Simulation summary

Task: estimate the r2SCAN, harmonic result for MgRh4Al3 (space group P4/mmm).
Answer: softest optical mode frequency at the Γ point (r2SCAN, negative for an unstable mode) 143 cm^-1, maximum Γ-point phonon frequency ω_max (r²SCAN, no non-analytic term correction) 402 cm^-1, minimum r2SCAN phonon frequency at cell-doubling zone-boundary points (negative if imaginary) 96 cm^-1, largest imaginary phonon frequency (r2SCAN, given as negative, 0 if none) 0 cm^-1, highest frequency in the r²SCAN phonon dispersion 402 cm^-1 and r2SCAN phonon frequency averaged over all modes 239 cm^-1

Task: estimate the r2SCAN+rVV10, harmonic result for Zr3Ni3Sb4 (space group I-43d) (element: Sb).
Answer: softest optical mode frequency at the Γ point (r2SCAN, negative for an unstable mode) 95 cm^-1, maximum Γ-point phonon frequency ω_max (r²SCAN, no non-analytic term correction) 278 cm^-1, minimum r2SCAN phonon frequency at cell-doubling zone-boundary points (negative if imaginary) 65 cm^-1, largest imaginary phonon frequency (r2SCAN, given as negative, 0 if none) 0 cm^-1, highest frequency in the r²SCAN phonon dispersion 278 cm^-1 and r2SCAN phonon frequency averaged over all modes 161 cm^-1